formula  theory  distance to the nearest Rh atom (at the step's foot) [Å]  Bader charge (at the step's foot) [e]  magnitude of its Hirshfeld spin moment (at the step's foot) [μB]
single Cr adatom at a triangular-microfacet step edge (B step) on the (111) face of Rh  DFT-PBEsol  2.40  0.76  3.02